DFT results

1. Ni5Se4O12Br2 [P-1]: r²SCAN+U density 4.72 g/cm³, decomposition energy ΔEd (compound minus competing phases) 0 meV per atom
2. PtLaSi2(150) surface [Cmcm]: r2SCAN vacuum work function 3.83 eV
3. Zr2Ni12P7 [P-6]: PBEsol+DMFT at 600 K with a fixed double counting magnetic-ion PDOS normalized to the total DOS at the poorer DMFT gap edge (0 when the gap is absent or determined by a wide band) 0.00 %
4. LiRb2Sb [Cmcm]: r²SCAN+rVV10 mean atomic volume 38.6 Å3/atom